Calculated properties

| compound | system | functional | remark | result |
|---|---|---|---|---|
| Ga-Zn-O in the amorphous phase (Ga:Zn at. ratio 1:5) | O atom (bonded to 3 Zn at 1.82 to 1.91 Å), melt-quench model no. 7, without defects | r2SCAN meta-GGA | such values missed their lab check; a learned potential made the glass | electric quadrupole coupling constant C_Q of the O-17 nucleus 4.46 MHz; quadrupolar asymmetry 0.35 |
| In-Ga-O in the amorphous phase (In:Ga at. ratio 1:1) | O atom (bonded to 2 In and 1 Ga; 2.53 Å from the defect) at interstitial H (charge +1; as a hydroxyl; nearest metals In at 2.5 Å, Ga at 2.7 Å, In at 2.7 Å, In at 2.8 Å and Ga at 2.9 Å) | HSE06 on r2SCAN geometries | such values missed their lab check; a learned potential made the glass | electric quadrupole coupling constant C_Q of the O-17 nucleus 5.78 MHz |
| In-Zn-O in the amorphous phase (In:Zn at. ratio 1:5) | O atom (bonded to 1 In and 3 Zn at 2.00 to 2.24 Å), melt-quench model no. 5, without defects | HSE06 on r2SCAN geometries | such values missed their lab check; a learned potential made the glass | electric quadrupole coupling constant C_Q of the O-17 nucleus -4.13 MHz |
| amorphous mixed oxide of indium, gallium and zinc in the atomic proportions 3:2:1 | O atom (bonded to 3 In and 1 Ga at 1.88 to 2.53 Å), melt-quench model no. 4, without defects | r2SCAN meta-GGA | such values missed their lab check; a learned potential made the glass | electric quadrupole coupling constant C_Q of the O-17 nucleus 2.06 MHz; quadrupolar asymmetry 0.88 |